DFT results

[r²SCAN] Pt₄Ni₃Nb (I4/mmm, tetragonal): plasma frequency = 2.91 eV, rms band velocity at the Fermi level = 2.67 ×10⁵ m/s, ρ0 × λ = 17.3 ×10⁻¹⁶ Ω m², minimum plasma frequency = 2.45 eV, max. plasma freq. = 3.11 eV, ρλ along the most favorable axis = 15.4 ×10⁻¹⁶ Ω m²